AgF2H (No. 166) by HSE06@PBE => theoretical min. direct gap 3.527 eV